At the DFT-LDA level, the neutral N interstitial in Ba3Ge2Te6 (space group I4/mmm) (33-atom cell) (remark: doubtful: the average over energy may be far from the value at the Fermi level itself, and can even change the other way) shows an electronic density of states near the Fermi level (within about 0.4 eV) of 0.327 states/eV per atom. According to HSE06 hybrid DFT, the neutral H interstitial in Cu4PdPt4 (space group I4/mmm) (27-atom cell) has an electronic density of states near the Fermi level (within about 0.4 eV) of 0.420 states/eV per atom. At the TASK level, Al7Ag4 (space group P1) shows an electronic density of states near the Fermi level (within about 0.4 eV) of 0.277 states/eV per atom. At the WC level, an In substitutional on Mg in Pd6TaMg (space group P4/mmm) (1 in 4) shows an electronic density of states near the Fermi level (within about 0.4 eV) of 0.463 states/eV per atom. At the r2SCAN-L level, a neutral vacancy on the Rh sublattice (site 3 of 3) in Rh5Sc6Ge (space group Immm) (24-atom cell) shows an electronic density of states near the Fermi level (within about 0.4 eV) of 0.555 states/eV per atom. According to OFR2, Sc4S3 (space group Cmmm) has an electronic density of states near the Fermi level (within about 0.4 eV) of 0.552 states/eV per atom. At the DFT (PBEsol) level, the neutral O interstitial in Ga6N5Sb (space group Pm) (24-atom cell) shows an electronic density of states near the Fermi level (within about 0.4 eV) of 0.096 states/eV per atom. At the rVV10 level, a neutral Pt vacancy (site 1 of 3) in SnPt3SSe7 (space group P3m1) (36-atom cell) shows an electronic density of states near the Fermi level (within about 0.4 eV) of 0.304 states/eV per atom. According to DFT (PBEsol), InCuAg2S4 (space group I-4) has an electronic density of states near the Fermi level (within about 0.4 eV) of 0.601 states/eV per atom. At the r2SCAN meta-GGA level, a Ti substitutional on Nb (next to 2 Al, 6 Mo and 6 Nb) in AlMo5Nb6 (space group C2/m) (1 in 12) shows an electronic density of states near the Fermi level (within about 0.4 eV) of 0.652 states/eV per atom. At the HSE06 hybrid DFT level, a neutral Ir interstitial in ordered LaIr2As0.5P1.5 (space group P-4m2) (30-atom cell) shows an electronic density of states near the Fermi level (within about 0.4 eV) of 0.287 states/eV per atom. At the HISS level, a Ga substitutional on Ge in CuZrGe (space group I4/mmm) (10% Ga) shows an electronic density of states near the Fermi level (within about 0.4 eV) of 0.256 states/eV per atom.